Q: What does DFT (r2SCAN) give for a (1 0 0)-oriented surface of ordered TiGe0.25Si0.75 (P21/m) (top layer 2 Ti, then GeSi)?
A: The outer atoms move out from slab middle (Ti) is -0.19 Å.

Q: What does r²SCAN with HSE06 band edges give for Pt at an interstitial site in cubic yttrium sesquioxide (remark: further charges may be stable)?
A: The zero phonon line (hole capture at charge +1) is 2.86 eV, the relaxation energy (hole capture at charge +1) is 1.26 eV, the mean phonon energy (hole capture at charge +1) is 53 meV, the lower bound on the Huang Rhys factor (hole capture at charge +1) is 23.5, the classical barrier to nonradiative capture (hole capture at charge +1) is 0.51 eV and the emission peak if radiative (hole capture at charge +1) is 1.60 eV.

Task: estimate the DFT (r2SCAN) result for the (10-10) surface of Zr3Ni2PdAl3 (P-62m) (ending in ZrPdAl over Al).
Answer: work function 4.41 eV

Q: What does r²SCAN with HSE06 band edges give for interstitial O in ZnTa2O6 (Pbcn) (remark: further charges may be stable)?
A: The transition level above valence band (+3/+2) is 0.89 eV, the transition level below conduction band (+3/+2) is 3.76 eV, the transition level above valence band (+2/+1) is 1.05 eV, the transition level below conduction band (+2/+1) is 3.60 eV, the transition level above valence band (+1/0) is 1.40 eV and the transition level below conduction band (+1/0) is 3.25 eV.

Task: estimate the hybrid DFT (HSE06) result for a (0 1 0)-oriented surface of Cu2ZnSiTeS3 (Cm) (top layer S, then Cu, from the bulk band edges).
Answer: ionization potential 5.89 eV

Task: estimate the hybrid DFT (HSE06) result for a (0 0 1)-oriented surface of Cs2RbFe(CN)6 (P21/c) (top layer N (out of CsN), then Cs (out of CsN) and C, from the bulk band edges).
Answer: electron affinity 3.73 eV

Task: estimate the hybrid DFT (HSE06) result for a (1 0 1)-oriented surface of stannite Cu2HgSiTe4 (top layer half a plane of Hg, then Te, from the bulk band edges).
Answer: ionization potential 4.91 eV

Q: What does DFT (r2SCAN) give for the (0001) surface of Au2Al2Sn (P63/mmc) (ending in half a plane of Sn over Au)?
A: The work function is 4.55 eV.